DFT results

crystal	symmetry	system	theory	result	experiment
(001)-oriented CuZn2As2O8 surface	P-1, no. 2	18.8 Å film	PBE+D3(BJ)	valence band maximum below the vacuum level 7.6 eV	-
rutile MoO2	P42/mnm	(001) surface, 7.9 Å film	GGA-PBE	E_vac − EF 4.1 eV	MoO2 (P21/c): work function = 5.9 eV (photoemission spectroscopy)